| crystal | case | functional | remark | O 1s binding energy shift in the initial-state approximation, relative to the O mean in the pristine film [eV] | O 1s binding energy shift without final-state effects, relative to the same atom in the absence of the defect [eV] |
|---|---|---|---|---|---|
| low-density amorphous InGaZnO4 (5.53 g/cm³) | O atom (bonded to 2 Ga and 1 Zn; 3.70 Å from the defect) at an O vacancy holding one H (charge +1; as H on metal; the missing O was bonded to 1 Ga and 3 Zn; nearest metals Ga at 1.9 Å, Zn at 2.1 Å, Zn at 2.7 Å, Zn at 3.3 Å and Zn at 3.4 Å) | r²SCAN | not checked against measurements; a learned potential made the glass; without the cell's charged background, about 0.2 eV higher per unit of positive charge; with the core hole its sign may differ | 0.31 | 0.00 |